Simulation summary

β-Si3N4 [P63/m], C on N's site next to P on Si's site, charge +1, Cs symmetry by PBEsol at r2SCAN's lattice -> mean distance from P to 3 N neighbours (for the defect's P) 1.668 Å, bond length C-P (at the defect) 1.734 Å